{"formula": "oxygen-vacancy–fluorine complex near the interface of o-Hf0.5Zr0.5O2(100) grown on a-SiO2", "case": "within orthorhombic-phase Hf0.5Zr0.5O2 at a distance of 5.9 Å from interface 1", "xc": "HSE", "remark": "one site in one model; not checked against measurements", "passivation reaction energy (negative if exothermic) exchanging atoms with F2 molecules, Fermi level at mid-gap of orthorhombic Hf0.5Zr0.5O2 [eV]": -5.28, "passivation reaction energy (negative if exothermic) from HF, releasing 1/2 H2 (Fermi level at mid-gap of orthorhombic Hf0.5Zr0.5O2) [eV]": -2.37}